Simulation summary

tetragonal ordered Si0.25Ge0.75 (#115) by PBE → bulk elastic modulus 68 GPa
ScInN2 (C2/m) by LDA → bulk elastic modulus 209 GPa
monoclinic Ga3InAl2N6 (#12) by r2SCAN+D3(BJ) → bulk elastic modulus 245 GPa
monoclinic NbZr2Hf5N8 (#6) by PET-OMAD-S (machine-learned potential) → bulk elastic modulus 260 GPa
InGa3AsPSb2 (Cm) by SevenNet-0 (machine-learned potential) → bulk elastic modulus 45 GPa
monoclinic InAgS2 (#12) by r2SCAN+D4 → bulk elastic modulus 80 GPa; vs measured: InAgS2 (chalcopyrite, I-42d): bulk modulus = 54.1 GPa
orthorhombic Ru3ScZr2P3 (#38) by MACE-MPA-0 (machine-learned potential) → bulk elastic modulus 221 GPa
cubic ordered AlAs0.75P0.25 (#215) by PET-MAD-S 1.6+D3(BJ) (machine-learned potential) → bulk elastic modulus 72 GPa
orthorhombic MoTi3N2 (#44) by PET-OMat-S (machine-learned potential) → bulk elastic modulus 180 GPa
triclinic SnHfSe3S (#1) by MACE-MPA-0 (machine-learned potential) (remark: doubtful: it relaxed to a cell whose proportions differ from the given one's by over 8%) → bulk elastic modulus 39 GPa
TiNiSi (F-43m) by PBE → bulk elastic modulus 156 GPa
B6As2PSb3 (P31m) by SevenNet-l3i5 (machine-learned potential) → bulk elastic modulus 128 GPa
trigonal PdZn2Cu3 (#164) by PBEsol → bulk elastic modulus 150 GPa
TaW2MoP4 (Pmm2) by PET-MAD-S 1.6 (machine-learned potential) → bulk elastic modulus 214 GPa
rhombohedral AlInO3 (#155) by SevenNet-l3i5 (machine-learned potential) → bulk elastic modulus 189 GPa
zincblende HgTe by LDA → bulk elastic modulus 47 GPa; vs measured: bulk modulus = 42.3 GPa (zincblende)
cubic B4As3N (#215) by PBEsol → bulk elastic modulus 169 GPa
bcc Sr by PBEsol → bulk elastic modulus 13 GPa; vs measured: Sr (Fm-3m): bulk modulus = 11.83 GPa (isothermal, piston-cylinder compression)
monoclinic InBi2Sb3Te9 (#8) by PET-OMAD-S+D3(BJ) (machine-learned potential) → bulk elastic modulus 46 GPa
hexagonal RuMo3Si4 (#187) by PET-OMat-S (machine-learned potential) → bulk elastic modulus 205 GPa
trigonal ordered Hg0.5Zn0.5Se0.5Te0.5 (#156) by SevenNet-l3i5 (machine-learned potential) → bulk elastic modulus 40 GPa
trigonal Sn5SiGe6 (#157) by r2SCAN → bulk elastic modulus 58 GPa
orthorhombic Pt2CoFe (#65) by MACE-MPA-0 (machine-learned potential) → bulk elastic modulus 220 GPa
orthorhombic SnTiSrBaO6 (#47) by MACE-MPA-0 (machine-learned potential) → bulk elastic modulus 149 GPa
orthorhombic CoMoTi (#46) by EAM (force field) → bulk elastic modulus 183 GPa
CaLaCu4Ge4 (C2/m) by PET-OMAD-S (machine-learned potential) → bulk elastic modulus 88 GPa
tetragonal ordered CaMo0.5W0.5O4 (#82) by LDA → bulk elastic modulus 95 GPa
monoclinic Li3PSe3S (#8) by SevenNet-0+D3(BJ) (machine-learned potential) → bulk elastic modulus 25 GPa
monoclinic AgMo (#11) by PBEsol → bulk elastic modulus 179 GPa
zincblende GaN (#216) by PET-OMat-S (machine-learned potential) → bulk elastic modulus 166 GPa; vs measured: GaN (wurtzite, P63mc): bulk modulus = 195 GPa
In2Ga3As5 (Cm) by MACE-MPA-0+D3(BJ) (machine-learned potential) → bulk elastic modulus 62 GPa
tetragonal NiAuLi2O4 (#119) by MACE-MPA-0 (machine-learned potential) → bulk elastic modulus 114 GPa